According to HISS, rhombohedral Cd2Pb2S3Te (R3m, No. 160) has an average volume per atom of 31.5 Å³ per atom. According to PET-OMAD-S (machine-learned potential), Pb2SSe (C2/m) has an average volume per atom of 27.1 Å³ per atom.